Computed values

* interstitial O atom close to the interface of a-Al2O3 with bixbyite-type In2O3(001), 1.9 Å into the amorphous Al2O3 from interface 2, bonded to 2 Al + 1 In at charge +2, bonded to 4 Al at charge -2, Fermi level at the VBM of bixbyite In2O3, against O2 molecules: r2SCAN meta-GGA (remark: one site in one model; not checked against measurements) formation energy for a defect charge of -2 4.34 eV